{"formula": "Pb3Mg3SSe5", "sg": "No. 156", "case": "under +4.5% shear between [0001] and [1-100]", "xc": "HSE", "calculated band gap [eV]": 0.91}
{"formula": "K2TeBr4I2", "sg": "C2/m", "case": "-2% biaxial strain in the (010) plane", "xc": "GGA-PBEsol", "remark": "doubtful", "mean electron mass [electron masses]": 0.46}
{"formula": "LuPt2Al2", "sg": "P4/nmm", "xc": "MS-B86bl", "remark": "doubtful", "density of states within about 0.2 eV of the Fermi level [states/eV per atom]": 0.437}
{"formula": "WMn2Al", "sg": "No. 123", "case": "constrained to the WMn2In lattice", "xc": "GGA-PBEsol", "net moment [μB per atom]": 0.20}
{"formula": "Zr2Ti2CN3", "sg": "No. 160", "case": "ε_[0001] = +2.4%, uniaxial", "xc": "r²SCAN", "lattice constant a [Å]": 3.134, "lattice constant c [Å]": 31.50, "density [g/cm³]": 6.177, "mean distance to the nearest neighbour [Å]": 2.205, "shortest distance from Zr to its first shell of neighbours [Å]": 2.266, "longest distance from Zr to its first shell of neighbours [Å]": 2.313}
{"formula": "Y6In3O2", "sg": "No. 139", "case": "(001)-plane biaxial strain: +1.6%", "xc": "HISS", "calculated band gap [eV]": 0.00}
{"formula": "Mg2MnWO6", "sg": "No. 14", "case": "ferromagnetic (001) sheets with alternating magnetization", "xc": "HSE", "calculated smallest direct gap [eV]": 2.146, "largest spin moment on one atom [μB]": 4.522}
{"formula": "Ca4Mg2As2BiSb", "sg": "Cm", "case": "-0.5% uniaxial strain along [001]", "xc": "r²SCAN", "calculated band gap [eV]": 1.27}